Computed values

| compound | space group | system | functional | remark | average DOS within approximately ±0.2 eV of the Fermi level [states/eV per atom] |
|---|---|---|---|---|---|
| tetragonal ordered Ta0.8Nb0.2Mo(110) slab | P4/mmm | 6.8-Å-thick slab | HSE06 | doubtful | 0.800 |
| hexagonal VGe2 (vanadium digermanide) | P6222 | - | r2SCAN+D3(BJ)-ATM | - | 0.591 |